First-principles data

Formula	Symmetry	Case	Method	Remark	Result
CrInCs2I2Cl4	I4/mmm, no. 139	-	DFT (r2SCAN)	-	hole effective mass (harmonic mean over directions) 0.183 mₑ; maximum local spin moment 2.947 μ_B
Sc4As3Te	P6_3/mmc, no. 194	Bi-on-As substitution (Bi_As) (site 1 of 2), with 16.7% bismuth	AM05+SOC	-	DOS within ~0.4 eV of E_F 0.386 states/eV per atom
Zr4Hf2CO2	C2/m, no. 12	-	DFT (r2SCAN)	-	transverse sound velocity v_t of the polycrystalline aggregate 2.907 km/s; θ_D from the mean sound velocity 383.9 K
Bi2In2Ca	P6_3/mmc, no. 194	Ta-on-Ca substitution (Ta_Ca), 1-in-6 replacement	DFT (r2SCAN)	doubtful: the moment doesn't fit the electron count, so bands are partly filled on this k-mesh	total spin moment m_s of the cell 1.665 μ_B; maximum local spin moment 1.043 μ_B
LiK5Sb2	R-3m, no. 166	Mg-on-Li substitution (Mg_Li), 1-in-4 replacement	SevenNet-0 (machine-learned potential)	-	substitutional energy 0.13 eV
ZrGeSiN4	I212121	Bi substituting for Ge, 1 in 4	DFT (r2SCAN)	-	lattice constant a 6.478 Å; unit-cell edge length b 6.904 Å; cell length c 7.573 Å; mean distance between the dopant and its 4 nearest neighbours 2.220 Å; relative change in volume per atom 8.059 %
Ta3Ti2V2C7	R-3m	-	hybrid DFT (HSE06)	-	formation energy from the elements -0.77 eV per atom
SnNiCoZr	F-43m, no. 216	Fe-on-Co substitution (Fe_Co), 1-in-8 replacement	r2SCAN+rVV10	doubtful: the cells may be in different spin or electronic states, so their differences needn't come from the stated change	DOS within ~0.4 eV of E_F 0.548 states/eV per atom
Al3Ga3P2As4	Pmm2, no. 25	-	PET-MAD-S 1.6 (machine-learned potential)	-	VRH shear modulus G 42.58 GPa; Young's modulus (Voigt–Reuss–Hill average) 106.2 GPa; ν_VRH 0.247; H_V (empirical estimate) 6.429 GPa
Nb8CN4	P4/mmm, no. 123	P-on-N substitution (P_N), with 25% phosphorus	MVS	-	DOS within ~0.4 eV of E_F 0.620 states/eV per atom
Bi4Ti	C2/c, no. 15	(0 0 1) face, 9.0 Å thin film	hybrid DFT (HSE06)	doubtful: it includes the strain energy of another functional's geometry	specific surface energy 0.45 J/m²
Y3Pd2Zn	P-3m1	(10-10) surface, 4.3 Å film	DFT (PBEsol)	-	specific surface energy 1.24 J/m²
Hg3SSeTe	Imm2	neutral Hg vacancy (next to 2 S and 2 Se), 30-atom cell, from the pure elements	BLYP	doubtful: it includes the strain energy of another functional's geometry	ΔE_f 1.50 eV
Ti2HfMg3N6	C2/m, no. 12	-	SevenNet-l3i5 (machine-learned potential)	-	VRH shear modulus G 118.2 GPa; Young's modulus (Voigt–Reuss–Hill average) 296.3 GPa; ν_VRH 0.253; longitudinal sound speed in the polycrystalline material 7.902 km/s; transverse sound velocity v_t of the polycrystalline aggregate 4.544 km/s; θ_D from the mean sound velocity 687.8 K
Ta6CN2	P-3m1, no. 164	neutral C-on-N antisite defect (C_N), 36-atom supercell, elemental reference states	MACE-MPA-0 (machine-learned potential)	-	ΔE_f 0.75 eV
KNa4I5	Immm	Sr substituting for K, 1 in 5	DFT (LDA)	-	computed largest gap near E_F 3.421 eV; computed electronic gap between occupied and empty levels 0.000 eV